DFT results

We ran AM05 on rhombohedral Bi6O8S (R-3, no. 148) (remark: doubtful: it includes the strain energy of another functional's geometry) and found that its formation energy per atom is -1.0 eV atom⁻¹.
We ran PBEsol on substitutional Sn (SnBi) in rhombohedral bismuth (1/32 substitution) (remark: doubtful) and found that its electronic density of states near the Fermi level (within about 0.4 eV) is 0.316 states/eV per atom.
We ran PBEsol on Mn incorporated on the Mo sublattice (MnMo) (site 3 of 3) in orthorhombic Mo3Rh5 (Amm2, no. 38) (1/12 substitution) and found that its electronic density of states near the Fermi level (within about 0.4 eV) is 0.812 states/eV per atom, its spin polarization ratio near the Fermi energy is 1.16 %, its total spin moment per cell is 1.764 Bohr magnetons and its largest local spin magnetic moment μ_spin is 2.502 Bohr magnetons.
We ran r2SCAN on Ti substituting for Mo in NbMoAlC (P63mc) (1 in 8) and found that its lattice parameter along the a axis is 3.071 angstrom, its c-axis lattice parameter is 13.62 angstrom, its average bond length at the dopant site (3 nearest neighbors) is 2.099 angstrom and its change in average atomic volume is 0.148 %.
We ran LDA on a neutral Au-on-Sn antisite in U3Au3Sn4 (I-43d) (40-atom cell) (remark: not the ground state) and found that its electronic density of states near the Fermi level (within about 0.4 eV) is 2.318 states/eV per atom, its spin polarization ratio near the Fermi energy is 74.12 %, its total spin moment per cell is 20.93 Bohr magnetons and its largest local spin magnetic moment μ_spin is 1.694 Bohr magnetons.
We ran SG4 on monoclinic Be4Si3CN8 (C2, no. 5) and found that its hole eff. mass (directional harmonic avg.) is 0.708 m0 and its E_mix (ref. BeCN2 and BeSiN2, both I-42d) is 64.89 meV per atom.
When a (1 0 0) slab of tetragonal BaMgAu2Zn (I-4m2, no. 119) (film thickness 6.5 Å) is calculated with HSE06, the theoretical VBM–CBM gap is 0.0 eV.
When hexagonal Ni7Ge (P-6m2, no. 187) is calculated with PET-OMat-S (machine-learned potential), the elastic tensor component C44 is 48.89 GPa and the ν_VRH is 0.349.
We ran MACE-MPA-0 (machine-learned potential) on a (0 1 0) slab of monoclinic ordered In0.2Ga0.4Al0.4P (Cm, no. 8) (film thickness 7.8 Å) and found that its surface energy γ is 0.7 J m-2.
We ran rev-vdW-DF2 on IrNi (R-3m) and found that its electronic density of states near the Fermi level (within about 0.2 eV) is 1.520 states/eV per atom and its mean Fermi speed is 3.496 10⁵ m/s.
When Al substituting for Mg in MgLaNi2P2 (P-3m1) (1 in 4) is calculated with optPBE-vdW, the electronic density of states near the Fermi level (within about 0.4 eV) is 0.418 states/eV per atom.
When a (10-10) slab of trigonal Ba2Pt4InSn (P-3m1, no. 164) (film thickness 8.0 Å) is calculated with PBEsol, the vacuum work function is 3.6 eV.
When tetragonal SrMgPt2Zn (I-4m2, no. 119) is calculated with PBEsol, the elastic tensor component C33 is 142.2 GPa, the elastic tensor component C44 is 33.59 GPa, the ν_VRH is 0.348, the isotropic aggregate VP is 3.684 km/s, the shear sound speed (polycrystalline) is 1.779 km/s and the elastic-constant Debye temperature TD is 218.9 K.
We ran r2SCAN on the neutral Cs vacancy (VCs) in tetragonal CsBC4N4 (I4_1/a, no. 88) (calculated in a cell of 40 atoms) and found that its total spin moment per cell is 1 Bohr magnetons and its largest local spin magnetic moment μ_spin is 0.029 Bohr magnetons.
We ran r2SCAN on O incorporated on the N sublattice (ON) (next to 1 Al, 1 In and 4 Sc) in orthorhombic ordered Sc0.625In0.25Al0.125N (C222, no. 21) (1/16 substitution) and found that its lattice parameter along the a axis is 6.368 angstrom, its unit cell dimension b is 8.958 angstrom, its c-axis lattice parameter is 6.375 angstrom, its average bond length at the dopant site (6 nearest neighbors) is 2.316 angstrom and its change in average atomic volume is 0.061 %.
We ran vdW-DF-C09 on Cu substituting for Sn in ilmenite-type ZnSnO3 (R-3) (1 in 8) (remark: doubtful: it includes the strain energy of another functional's geometry) and found that its energy of substitution is 4.8 eV.
When a (1 0 0) slab of tetragonal Co2NiAl (I-4m2, no. 119) (film thickness 9.1 Å) is calculated with HSE06, the net spin moment is 0.9 Bohr magnetons per atom.
When a (11-20) slab of trigonal ordered Mg0.5Cd0.25Zn0.25Se (P3m1, no. 156) (film thickness 4.2 Å) is calculated with PBEsol, the theoretical VBM–CBM gap is 2.7 eV.
When tetragonal HgZn2Te3 (I-4m2, no. 119) is calculated with HSE06, the theoretical lowest direct bandgap is 1.265 eV.
When Au substituting for V in tetragonal LaVO4 (I41/amd) (1 in 6) is calculated with HSE06, the energy of substitution is 13.5 eV.
We ran MACE-MPA-0 (machine-learned potential) on a neutral As vacancy in La2AsTe (R-3m) (28-atom cell, from the pure elements) and found that its defect formation energy is 4.1 eV.
We ran HSE06 on a (0 0 1) slab of tetragonal MnGaGe (I4/mmm, no. 139) (film thickness 11.5 Å) and found that its net spin moment is 1.3 Bohr magnetons per atom.
When Cs2InBr2Cl3 (Fmm2) is calculated with TPSS (remark: doubtful: it includes the strain energy of another functional's geometry), the E_mix (ref. Cs2InCl5 and Cs2InBr5, both I4mm) is 2.297 meV per atom.
When orthorhombic ZrInSb2 (Amm2, no. 38) is calculated with MS-PBEl, the electronic density of states near the Fermi level (within about 0.4 eV) is 0.351 states/eV per atom.